Calculated properties

M06-SX gives BaIrPtO6 (P312) (-0.5% biaxial strain in the (0001) plane) a total magnetic moment per atom of 0.33 μB per atom.

PET-MAD-S 1.6 (machine-learned potential) predicts that Al2 Hf1 Ni2 Pd2 Ti1 (No. 31) (-2% equibiaxial strain in (001)) has a strain energy of 3.124 meV atom⁻¹ and an average in-plane stress (tensile positive) of -1.670 GPa.

PBEsol gives La6 O6 S2 Se1 (No. 162) a B0 of 105 GPa.

LDA predicts that Sc6Zn5Si (Cmmm) has a calculated electronic band gap of 0.00 eV.

SG4 gives β-molybdenum digermanide (+2.4% equibiaxial strain in (100)) a calculated electronic band gap of 0.00 eV. Experiment gives unstrained MoGe2 (phase not stated) a band gap of 0 eV (metallic, no gap).

vdW-DF-cx predicts that N2 Nb1 Ti1 (No. 123) (-1.6% equibiaxial strain in (001)) has a mean density of states in a window of roughly ±0.2 eV centred on EF of 0.463 states/eV per atom, an average Fermi velocity of 7.647 10⁵ m/s and an average in-plane stress (tensile positive) of -12.57 GPa.

HSE12 predicts that B1 F5 Pb1 (No. 31) (with the lattice vectors of BaBF5) has a lowest photon energy hν with α ≥ 10 μm⁻¹ of 7.550 eV, an optical reflectivity at a wavelength of 589 nm of 4.557 %, a 589 nm refractive index of 1.543, an extinction coefficient k at 589 nm of 0.000, a 193 nm refractive index of 1.773 and an extinction coefficient k at 193 nm of 0.000.

HSE06+D3(BJ) gives C3H5N5 (P21/c) (at 2 GPa) (remark: without LO-TO splitting) a highest optical phonon frequency at Γ of 3313 1/cm.

optB88-vdW+U gives Bi1 Fe1 O6 Sn1 Sr1 (No. 146) (remark: not the ground state) a total magnetic moment per atom of 0.50 μB per atom.

PET-OMat-S (machine-learned potential) gives Co1 Rh1 Si2 Sr2 (No. 115) (+3.6% equibiaxial strain in (001)) an atomic volume of 24.3 Å³/atom.

PBEsol gives CoAuAgIn (I-4m2) (at 1.5 GPa) a ΔV/V of -1.070 %.

PET-OMat-S (machine-learned potential) gives C3 Nb1 Ta2 V1 (No. 160) a second-order elastic constant C44 of 43.96 GPa, a VRH Poisson's ratio of 0.339, a longitudinal wave velocity of the polycrystalline aggregate of 5.830 km s⁻¹, a transverse elastic wave velocity in the polycrystal of 2.877 km s⁻¹ and a Debye temperature from elastic constants of 421.1 K.